Calculated properties

| compound | symmetry | system | functional | remark | result |
|---|---|---|---|---|---|
| BAl₃As₃Sb | Ima2 | - | PBE | doubtful: it includes the strain energy of another functional's geometry | formation energy per atom -0.12 eV/atom |
| SnBi₂CoO₆ | R3 | - | PBEsol | - | mean atomic volume 13.1 Å³/atom |
| CuFeSn2O6 | R3 | - | rigid-ion Morse (force field) | - | shear modulus (VRH average) 77.49 GPa; Young's modulus E in the Hill approximation 196.7 GPa; C11 288.9 GPa; C12 100.6 GPa; C13 71.31 GPa; C33 227.3 GPa |
| Ir4GeSi | P-6m2 | at 2.5 GPa | PBEsol | - | DOS within ~0.2 eV of E_F 0.486 states/eV per atom |